Simulation summary

Q: What does hybrid DFT (HSE06) give for TiV2WN4 [P3m1, #156]?
A: The near-Fermi-level density of states (DOS, window half-width ≈ 0.2 eV) is 0.176 states/eV per atom.

Q: What does DFT (LDA) give for Zr3Te [Pm-3n, #223] (keeping the Ti3Te lattice)?
A: The near-Fermi-level density of states (DOS, window half-width ≈ 0.2 eV) is 1.186 states/eV per atom.

Task: estimate the DFT (LDA) result for Ta4Cr [R-3m, #166].
Answer: near-Fermi-level density of states (DOS, window half-width ≈ 0.2 eV) 1.151 states/eV per atom

Task: estimate the HISS result for LaPd4Zn [Cmmm] (-4.5% biaxial strain in the (100) plane).
Answer: near-Fermi-level density of states (DOS, window half-width ≈ 0.2 eV) 0.232 states/eV per atom, strain-induced change in total energy 50.09 meV atom⁻¹ and average in-plane stress (tensile positive) -9.981 GPa

Task: estimate the DFT (LDA) result for YZrAg2 [Amm2, #38].
Answer: near-Fermi-level density of states (DOS, window half-width ≈ 0.2 eV) 1.258 states/eV per atom and mean Fermi velocity ⟨vF⟩ 1.976 10⁵ m/s

Q: What does DFT (PBEsol) give for TlIrTe2 [P-3m1, #164] (keeping the KIrTe2 lattice)?
A: The near-Fermi-level density of states (DOS, window half-width ≈ 0.2 eV) is 0.277 states/eV per atom and the mean Fermi velocity ⟨vF⟩ is 4.429 10⁵ m/s.

Task: estimate the WC result for Ta2WNbC4 [Cmmm, #65].
Answer: near-Fermi-level density of states (DOS, window half-width ≈ 0.2 eV) 0.346 states/eV per atom

Task: estimate the BLYP result for Mg2CoSn [P63/mmc, #194].
Answer: near-Fermi-level density of states (DOS, window half-width ≈ 0.2 eV) 0.559 states/eV per atom

Task: estimate the r²SCAN+rVV10 result for SrMgIn2Zn2 [P-3m1] (on the lattice of SrMgAg2Zn2).
Answer: near-Fermi-level density of states (DOS, window half-width ≈ 0.2 eV) 0.323 states/eV per atom

Task: estimate the TM result for BaAl2Ga2 [I4/mmm].
Answer: near-Fermi-level density of states (DOS, window half-width ≈ 0.2 eV) 0.252 states/eV per atom

Task: estimate the vdW-DF3-opt2 result for CsCl-type TiRe.
Answer: near-Fermi-level density of states (DOS, window half-width ≈ 0.2 eV) 0.738 states/eV per atom and mean Fermi velocity ⟨vF⟩ 6.353 10⁵ m/s

Task: estimate the DFT (PBEsol) result for V2Zn5Fe [C222] (remark: doubtful: two programs disagree under PBEsol).
Answer: near-Fermi-level density of states (DOS, window half-width ≈ 0.2 eV) 0.583 states/eV per atom and maximum atom-resolved spin moment 1.785 μ_B